DFT results

With r2SCAN, we obtain for 4H-SiC (P63mc) with As on 6.25% of the C sites (3.0×10²¹ cm⁻³) (periodic array of neutral dopants, site beside 4 Si (hexagonal), at the undoped r2SCAN lattice, site symmetry 3m, no spin-orbit coupling) (remark: not checked against measurements; another form is close in energy, and other methods may prefer it; its carriers are neither clearly free nor bound; the conduction band edge is ill-defined) a shift on doping of the fourth-lowest level into which the conduction band edge splits of 0.253 eV and a spectral weight of the fourth-lowest level into which the conduction band edge splits of 20 %.